crystal, space group, case, functional, remark, "ΔE^f (q = -3, EF = Ev, hydrostatic, ΔV/V0 = -1.5%) [meV]", "ΔE^f (q = -3, EF = Ev, hydrostatic, ΔV/V0 = +1.5%) [meV]", "formation enthalpy change of the defect in charge state -3 with -2% equibiaxial strain in the (001) plane, Fermi energy at the valence-band edge [meV]", "formation enthalpy change of the defect in charge state -3 with +2% equibiaxial strain in the (001) plane, Fermi energy at the valence-band edge [meV]", "change in defect formation energy at -1% strain under uniaxial stress along [100], charge state -3, Fermi level at the VBM [meV]", "change in defect formation energy at +1% strain under uniaxial stress along [100], charge state -3, Fermi level at the VBM [meV]"
monoclinic zirconium(IV) oxide, P2_1/c, "Rh atom occupying a Zr lattice site, global-minimum configuration found for each charge state", HSE, not checked against measurements, 133, -111, 726, -520, 128, -139